Simulation summary

Boltzmann equation in PET-OMat, on a structure that the potential relaxed and DFT didn't run on Sr3Co(CN)3 in P63/m, temperature: 300 finished: coherence fraction κ_C/κ_L at 300 K (MLIP, BTE) = 21 %, four-phonon scattering fraction for heat-carrying phonons at 300 K (BTE, MLIP) = 34 %, Λ_50 at 300 K (phonon BTE, MLIP) = 9.7 nm
r²SCAN run on scandium rhodium antimonide ScRh2Sb in Fm-3m, cubic finished: heat of formation = -0.82 eV/atom
r²SCAN run on cesium zirconium iodide Cs2ZrI6 in Fm-3m, cubic finished: optical dielectric constant = 3.92, minimum optical vibrational frequency = 14 cm^-1, maximum phonon frequency ω_max at Γ (with NAC) = 205 cm^-1, largest principal refractive index = 1.98, max. principal BEC of Zr = 4.70 e
HSE run on Ba2TiTeO6 in Fm-3m finished: theoretical VBM–CBM gap = 2.45 eV
GGA-PBEsol run on platinum cadmium indium silicide Pt4CdInSi in P4/mmm, tetragonal finished: total magnetic moment per atom = 0.00 μ_B/atom
GGA-PBEsol run on Na2Au2Sn intermetallic in R-3m, rhombohedral, wavelength: 633, thickness: 10 finished: b* (yellowness/blueness) = 8, chroma C* = 10, flat-surface absorptance averaged over the solar spectrum = 33 %, visible light transmittance of a film 10 nm thick = 26 %, hyperbolic bandwidth = 0.00 eV, difference in reflectivity between polarization directions at a wavelength of 633 nm = 11 points
HSE run on potassium aluminum fluoride K2AlF5 in P4/mmm, tetragonal finished: theoretical direct gap E_g^dir = 8.82 eV
HSE run on K2Mg2O3 in P21/c finished: theoretical direct gap E_g^dir = 4.70 eV